First-principles data

formula, space group, method, theoretical minimum direct energy gap [eV], theoretical band gap with SOC [eV]
Nb₃Sb₂Te₅, "I-43m, no. 217", HSE, 1.49, 1.16